Calculated properties

Task: estimate the GGA-PBEsol result for Zn6ZrO8 (Fm-3m) (remark: doubtful).
Answer: low-frequency dielectric constant 27.8

Task: estimate the GGA-PBEsol result for In$_2$GaAl$_2$P$_5$ (R3m, no. 160).
Answer: K$_0$ 77 GPa